First-principles data

With r²SCAN with HSE06 band edges, we obtain for the point defect $\mathrm{Mg_{i}}$ in alpha-CaF$_{2}$ (in the growth that favours it most, with chemical potentials relative to the elements of 0 eV for Mg) (remark: a lower state may be missing; the guest may have taken a host atom's site; not checked against measurements) a formation energy with Fermi level at valence band top (charge 0) of 5.62 eV.
Calculations on the point defect $\mathrm{P_{i}}$ in MgO [Fm$\bar{3}$m, No. 225] (with the pure elements as reservoirs) with HSE (remark: a lower state may be missing; an unsure finite-size correction; not checked against measurements) yield a formation energy with Fermi level at valence band top (charge +5) of -3.78 eV.
Calculations on interstitial Si in alpha-SnO [P4/nmm] (in the growth that favours it most, with chemical potentials relative to the elements of -3.29 eV for Si) with r²SCAN+rVV10 with HSE06 band edges (remark: an unsure finite-size correction; a lower state may be missing; not checked against measurements) yield a formation energy with Fermi level at valence band top (charge +1) of 4.67 eV and a formation energy with Fermi level in mid gap of 4.80 eV.
With r²SCAN with HSE06 band edges, we obtain for the point defect $\mathrm{Ca_{Ga}}$ in ZnInGaO$_{4}$ [R3m, No. 160] (in the growth that favours it most, with chemical potentials relative to the elements of -5.47 eV for Ca and -3.76 eV for Ga) (remark: not checked against measurements) a formation energy with Fermi level at valence band top (charge +1) of 2.90 eV, a formation energy with Fermi level at valence band top (charge -1) of 3.19 eV and a formation energy with Fermi level in mid gap of 1.67 eV.